Computed values

We ran HSE06@PBE on a CuPt-ordered AlGaAs₂(112̄0) slab (space group R3m, No. 160) (4.0 Å thin film) and found that its ionization potential (IP) is 5.82 eV.